DFT results

| compound | symmetry | method | remark | energy of formation [eV per atom] |
|---|---|---|---|---|
| monoclinic MgPb2HgTe4 | #6 | vdW-DF2 | doubtful: it includes the strain energy of another functional's geometry | -0.38 |